V$_{2}$BeP (space group Pmn2$_{1}$) was studied in r2SCAN, where its formation energy per atom equals -0.67 eV per atom.